MoO2Br2* → MoO2Br* + Br* on H-precovered, Si-terminated tetragonal MoSi2(112) (7.3 H/nm²), surface cell area 1.24 nm²; rev-vdW-DF2 (remark: the saddle has no imaginary mode on a rigid slab; the surface itself rearranges; the layer rearranges into a higher form than its reference, and a lower one may exist); breaking Mo-Br bond distance at the TS: 3.90 Å; net Bader charge of the adsorbate at the transition state: -3.15 e; E_ZPE(TS) − E_ZPE(IS): -0.01 eV